DFT results

## ordered CoGe0.25Si0.75 in P2_1, at 10 GPa
GGA-PBE results
electronic density of states near the Fermi level (within about 0.4 eV): 0.355 states/eV per atom

## Sn2Si6CGe7 in P3m1
r²SCAN results
electronic density of states near the Fermi level (within about 0.4 eV): 0.110 states/eV per atom

## Ta4NbWCN5 in Pm, +0.75% axial strain in the [010] direction
BLYP results
electronic density of states near the Fermi level (within about 0.4 eV): 0.153 states/eV per atom

## ScCu4Al8 in I4/mmm
rev-vdW-DF2 results
electronic density of states near the Fermi level (within about 0.4 eV): 0.293 states/eV per atom